Simulation summary

ordered Ba0.5Sr0.5Pb (Pm)
functional: r2SCAN meta-GGA
remark: doubtful: it includes the strain energy of another functional's geometry
mixing enthalpy with respect to Cmcm BaPb and Cmcm SrPb: 6.553 meV/atom